First-principles data

Crystal & Symmetry & Method & Magnetic moment per atom [μB/atom] \\
\hline
Mn1 Na1 S3 V1 & P-1 & r2SCAN & 0.0 \\
Br12 Cs4 K1 Mn3 & Im-3m & r2SCAN+U+rVV10 & 0.7 \\
Al6 Cr1 Ti1 & P4/mmm & r2SCAN & 0.4 \\
B1 Co2 Ni1 Y1 & P4/mmm & r2SCAN & 0.0 \\
Al1 Fe7 Zn1 Zr3 & R3m & r2SCAN & 0.0 \\
K4 Np3 Te8 V1 & R-3m & r2SCAN+rVV10 & 0.0 \\
Ga3 Mg1 Sr3 & Cmcm & r2SCAN & 0.0 \\
Na3Sr2NpO6 & C2/m & r2SCAN & 0.2 \\
Ba3 Fe2 Sn7 & Cmmm & r2SCAN & 0.0 \\
Al2 Mn1 Si1 & P6_3/mmc & r2SCAN & 0.0 \\
Cl8 Pu1 Sn2 Tl1 & P-1 & r2SCAN+U & 0.4 \\
Co1 O6 Sr2 W1 & P-1 & r2SCAN+U & 0.0 \\